Simulation summary

| Crystal | Symmetry | System | Functional | Remark | Result |
|---|---|---|---|---|---|
| wurtzite GaN | P6₃mc | complex of a zinc substitutional on gallium and a zinc substitutional on gallium, charge 0, spin 1, about Cs symmetry, nucleus: Ga with 4 N at 1.92 to 1.97 Å, 3.3 Å from the atom with the most spin | DD-PBE0 on HSE06 geometries | probably depends on the cell's size; the isotropic part lacks core polarization | gallium-69 contact hyperfine constant -18.9 MHz; dipolar hyperfine coupling T(⁶⁹Ga) (A∥ = A_iso + 2T) 0.74 MHz |
| germanium-doped cubic BN (space group F-43m), 6.25% B-site substitution, 5.3×10²¹ cm⁻³ | - | periodic array of neutral dopants, at the undoped r2SCAN lattice, no spin-orbit coupling | r2SCAN | not checked against measurements | calculated Eg (undoped host) 4.990 eV |